Al4P2AsSb [Amm2]
functional: PET-OMat-S+D3(BJ) (machine-learned potential)
θ_D from the mean sound velocity: 388.2 K

CsRb3Te2 [P-4m2]
functional: HSEsol
θ_D from the mean sound velocity: 111.3 K

Cu7Co [#69]
functional: MACE-MPA-0 (machine-learned potential)
θ_D from the mean sound velocity: 352.9 K

Zn4Cd3Te7 [#160]
functional: PBEsol
θ_D from the mean sound velocity: 190.6 K

MgTa3 [#123]
functional: HSE06
θ_D from the mean sound velocity: 283.4 K

AlSc2N3 [#71]
functional: r²SCAN
θ_D from the mean sound velocity: 936.5 K

Pd5IrAg2 [P2/m]
functional: PBEsol
θ_D from the mean sound velocity: 310.2 K

Cd3BeS2Te2 [#8]
functional: PBEsol
θ_D from the mean sound velocity: 203.9 K

SbNO [#24]
functional: PBEsol
θ_D from the mean sound velocity: 186.6 K

PdAuCa2 [#123]
functional: r²SCAN
θ_D from the mean sound velocity: 225.4 K

V3ZrC2N2 [#47]
functional: PBEsol
θ_D from the mean sound velocity: 836.8 K

Hg2Mg2S3Te [#65]
functional: PBEsol
θ_D from the mean sound velocity: 248.5 K

Al4P3As [#38]
functional: PET-OMat-S (machine-learned potential)
θ_D from the mean sound velocity: 488.8 K

Pb3S2Br2 [#12]
functional: PBEsol
θ_D from the mean sound velocity: 111.1 K

ZnCuPt2 [#123]
functional: HSE06
θ_D from the mean sound velocity: 287.0 K

MgCaPH [#166]
functional: PBEsol
θ_D from the mean sound velocity: 525.5 K

Mg2GeSiAs4 [#82]
functional: HSE06
θ_D from the mean sound velocity: 324.4 K

Be3Cd2S3Se2 [#44]
functional: PBEsol
θ_D from the mean sound velocity: 342.9 K

Al4CuNiIr2 [#65]
functional: PBEsol
θ_D from the mean sound velocity: 431.0 K

La4P3Sb [#65]
functional: PBEsol
θ_D from the mean sound velocity: 292.1 K

Zr2ScAg [#99]
functional: PBEsol
θ_D from the mean sound velocity: 283.7 K

AuTi2Hf [#123]
functional: PBEsol
θ_D from the mean sound velocity: 280.6 K

Ti2WSi6 [#21]
functional: PBEsol
θ_D from the mean sound velocity: 674.8 K

SrGe2Se3 [P-3m1]
functional: PBEsol
θ_D from the mean sound velocity: 300.1 K

Cu3FrS2 [#164]
functional: BLYP+D4+SOC
θ_D from the mean sound velocity: 149.4 K

CdSb2 [#96]
functional: HSE06
θ_D from the mean sound velocity: 181.5 K

GaGeSb2 [#166]
functional: PBEsol
θ_D from the mean sound velocity: 226.5 K

BiNiIn2AgSb [#5]
functional: PBEsol
θ_D from the mean sound velocity: 160.0 K

CsHHfF6 [P1]
functional: HSE12
θ_D from the mean sound velocity: 115.9 K

InSr2NaI6 [#146]
functional: PBEsol
θ_D from the mean sound velocity: 94.19 K

Al6PAs5 [C222]
functional: PET-MAD-S 1.6 (machine-learned potential)
θ_D from the mean sound velocity: 402.2 K

GeSi4 [#12]
functional: PET-OMAD-S (machine-learned potential)
θ_D from the mean sound velocity: 484.7 K